Computed values

Heusler MnCo$_{2}$Sb in Fm-3m, #225 by revTPSS (remark: doubtful: it includes the strain energy of another functional's geometry) → E$_{f}$ -0.20 eV per atom